First-principles data

Task: estimate the r²SCAN result for InAl2GaAs3Sb(010) (Cm) (6.2 Å thin film).
Answer: calculated smallest valence-to-conduction band gap at the same k-point 0.728 eV